Compound; System; Method; Remark; Result
silicon-doped wurtzite AlN (18.8% of the cation sites) with 6.25% compensating cation vacancies; stress-free, one quasi-random Al36Si9N48 cell; r2SCAN; not checked against measurements; "unit-cell dimension a 3.079 Å; unit-cell dimension along the c axis 4.948 Å"
bare monoclinic HfO2(-111); "O atom (in OH; bonded to H, and to Hf of the surface; accepting an H bond from O) of reacted H2O (split into OH (on Hf) and H (on O)), coverage 0.76 per nm²"; HSE06 ΔSCF on r²SCAN+rVV10 geometries; "its lab check passed, but had no case like this; other products may be lower"; "O 1s binding energy (referenced to the vacuum level of the adsorbate-free surface, calibrated to one measured line) 536.07 eV; ΔEB(O 1s) relative to the substrate line 0.58 eV"
HfCp2Me2 adsorbed on bare α-MoO3(010); coverage 0.77 per nm², intact; r²SCAN+rVV10; "partly dissociated, with a bond stretched by over 18%; the gap nearly closes, so it's sensitive to the cell and method; at best metastable, as a reacted form is lower in r2SCAN+rVV10"; "E_def(surface) 3.07 eV; molecular deformation energy on adsorption 1.66 eV; interaction energy (E_int) of the distorted fragments, adsorbate and surface -6.22 eV; non-local dispersion part of the adsorption energy -0.69 eV"
gaseous As(NMe2)3; name: tris(dimethylamino)arsine; ωB97M-V without VV10//ωB97X-D3(BJ); -; μ 0.48 D